Computed values

formula	space group	system	theory	remark	E_vac − E_VBM [eV]
BeCdSe2 (100)	Pmn2_1	t_film = 5.8 Å	WC	-	5.93
Tl2ReCl6	Fm-3m	(111) surface, 16.9 Å film	HISS	not the ground state	7.47